Calculated properties

Task: estimate the r2SCAN+rVV10 result for a Cd-for-vanadium substitution in V2Cl3Br3 (space group P-62m, No. 189) (1 in every 6 substituted) (remark: doubtful: it includes the strain energy of another functional's geometry).
Answer: ΔE_sub 2.1 eV

Q: What does vdW-DF-cx give for an In-for-Pb substitution in AgPb2ClBr4 (space group C2/m, No. 12) (1 in every 6 substituted) (remark: doubtful: it includes the strain energy of another functional's geometry)?
A: The ΔE_sub is 1.2 eV.

Task: estimate the WC result for a Hf-for-Y substitution in fergusonite yttrium niobate (space group C2/c, No. 15) (1 in every 8 substituted) (remark: doubtful: it includes the strain energy of another functional's geometry).
Answer: ΔE_sub 1.7 eV

Task: estimate the TM result for an Ag-for-Rh substitution in ScRh2Si2 (scandium rhodium silicide) (space group I4/mmm, No. 139) (1 in every 10 substituted) (remark: doubtful: it includes the strain energy of another functional's geometry).
Answer: ΔE_sub 2.4 eV

Q: What does r²SCAN give for Fe substituting for Ru in Sc3Ru2Co (space group C2/m) (1 in 8) (remark: doubtful: the cells may be in different spin or electronic states, so their differences needn't come from the stated change)?
A: The ΔE_sub is 0.8 eV.

Q: What does r2SCAN+rVV10 give for a Mn-for-Ti substitution in Ti-Ta-Sn compound Ti2TaSn (space group P4_2/mmc, No. 131) (1 in every 16 substituted) (remark: doubtful: it includes the strain energy of another functional's geometry)?
A: The ΔE_sub is 0.1 eV.

Task: estimate the TM result for a Hf-for-vanadium substitution in V-Mo compound VMo (space group Pm-3m, No. 221) (1 in every 16 substituted).
Answer: ΔE_sub 0.8 eV

Task: estimate the r²SCAN result for a Mo-for-Ge substitution in inverse Heusler Fe2CoGe (1 in every 8 substituted).
Answer: ΔE_sub 0.7 eV

Task: estimate the r2SCAN+rVV10 result for a Cl-for-S substitution (site 1 of 2) in Ag2Al2S3Te (space group C2, No. 5) (1 in every 12 substituted) (remark: doubtful: it includes the strain energy of another functional's geometry).
Answer: ΔE_sub 1.8 eV

Task: estimate the MACE-MPA-0 (machine-learned potential) result for a Ru-for-Pd substitution (site 2 of 2) in alpha-NbPd3 (1 in every 27 substituted).
Answer: ΔE_sub 0.8 eV

Q: What does r²SCAN give for a Si-for-Al substitution (site 1 of 4) in Ga4Al4N7P (space group Pm, No. 6) (1 in every 8 substituted) (remark: doubtful)?
A: The ΔE_sub is 2.1 eV.

Q: What does rev-vdW-DF2 give for a Br-for-Se substitution (6-fold site) in Sb2SeTe2 (space group P-1, No. 2) (1 in every 6 substituted)?
A: The ΔE_sub is -0.1 eV.

Task: estimate the PBEsol result for Ag substituting for W in δ-WN (space group P-6m2) (1 in 18).
Answer: ΔE_sub 0.9 eV

Q: What does HSE06 give for an Au-for-Zn substitution in Ca-Zn-Al compound Ca2Zn3Al (space group P6_3/mmc, No. 194) (1 in every 18 substituted)?
A: The ΔE_sub is -1.0 eV.

Task: estimate the HSE06 result for a Li-for-Cr substitution (12-fold site) in Cr23C6 (chromium carbide) (space group Fm-3m, No. 225) (1 in every 23 substituted).
Answer: ΔE_sub -1.8 eV

Task: estimate the PET-OMat-S (machine-learned potential) result for a Cu-for-Ir substitution (next to 4 Ir and 4 Ni) in La-Ir-Ni compound La2Ir5Ni5 (space group Pmmm, No. 47) (1 in every 10 substituted).
Answer: ΔE_sub 0.5 eV

Task: estimate the LAK result for a Bi-for-Ge substitution (site 2 of 3) in SnGeSe2 (space group P3m1, No. 156) (1 in every 9 substituted) (remark: doubtful: it includes the strain energy of another functional's geometry).
Answer: ΔE_sub 0.5 eV

Task: estimate the r²SCAN result for a Ta-for-Zr substitution in Ca-Zr-Pd compound CaZr2Pd9 (space group P4/mmm, No. 123) (1 in every 4 substituted).
Answer: ΔE_sub 1.3 eV

Task: estimate the PBEsol result for Zn substituting for Hg (next to 1 S and 3 Se) in Hg3SSe2 (space group Cm) (1 in 18).
Answer: ΔE_sub -0.9 eV

Q: What does rev-vdW-DF2 give for Re substituting for Se (site 1 of 3) in HfSe3 (space group P21/m) (1 in 24) (remark: doubtful: it includes the strain energy of another functional's geometry)?
A: The ΔE_sub is 2.4 eV.

Task: estimate the HSE06 result for a Bi-for-Ge substitution (6-fold site) in Sn2Ge3STe4 (space group Cm, No. 8) (1 in every 9 substituted).
Answer: ΔE_sub 0.4 eV

Q: What does r²SCAN give for a Cl-for-P substitution in tantalum phosphide (space group I4_1md, No. 109) (1 in every 18 substituted) (remark: doubtful)?
A: The ΔE_sub is 2.2 eV.

Q: What does SevenNet-0 (machine-learned potential) give for a Rb-for-Ba substitution in barium disilicide (space group P6/mmm, No. 191) (1 in every 12 substituted)?
A: The ΔE_sub is 1.3 eV.

Task: estimate the HSE06 result for As substituting for Pd (site 2 of 2) in D024 TiPd3 (space group P63/mmc) (1 in 36) (remark: doubtful: it includes the strain energy of another functional's geometry).
Answer: ΔE_sub 1.5 eV